{"compound": "indium gallium aluminum oxide (In2GaAlO6)", "space_group": "R3", "method": "PW91", "remark": "doubtful: it includes the strain energy of another functional's geometry", "In3AlO6–Ga3AlO6 mixing energy (R3 endmembers as reference) [meV/atom]": 8.864}